Calculated properties

| Crystal | Space group | System | Theory | Surface energy [J m-2] |
|---|---|---|---|---|
| MoIrCuAl₆ intermetallic | I4mm | (100)-oriented surface, 8.0 Å film | PET-MAD-S 1.6 (machine-learned potential) | 1.35 |
| FePd intermetallic | R3̄m | (112̄0)-oriented surface, 8.0 Å film | MACE-MPA-0 (machine-learned potential) | 1.68 |